PBEsol + Boltzmann transport predicts that one chlorine atom per cell adsorbed on CsCl-type NiAl(110) (surface cell area 93 Å²) (remark: the same calculation in r2SCAN missed its lab check on pure metals) has a diffuseness 1 - p of electron scattering (share of drift momentum lost, 0 if specular) of 0.406, an added resistivity times thickness per surface of a thick film (averaged over current directions) of 5.59 μΩ cm nm, an added resistivity times thickness per surface of a thick film (current along [001]) of 5.02 μΩ cm nm, an added resistivity times thickness per surface of a thick film (current along [1-10]) of 6.14 μΩ cm nm, a diffuse-scattering cross-section per defect of 19.9 Å² and a rise in resistivity times thickness over the clean surface's, scaled to one defect per nm² of 2.73 μΩ cm nm.
LAK + Boltzmann transport predicts that flat, uncovered (100) face of PtSi in the MnP structure, ending in a layer of Si atoms (termination with the outermost layer 0.96 Å above the (Pt) layer beneath it, primitive surface unit cell) (remark: the same calculation in r2SCAN missed its lab check on pure metals) has a diffuseness 1 - p of electron scattering (share of drift momentum lost, 0 if specular) of 0.254, an added resistivity times thickness per surface of a thick film (averaged over current directions) of 8.03 μΩ cm nm, an added resistivity times thickness per surface of a thick film (current along [010]) of 14.30 μΩ cm nm, an added resistivity times thickness per surface of a thick film (current along [001]) of 1.87 μΩ cm nm, a diffuseness 1 - p of electron scattering (share of drift momentum lost, 0 if specular) (before relaxation) of 0.331 and an added resistivity times thickness per surface of a thick film (if it were fully diffuse) of 31.61 μΩ cm nm.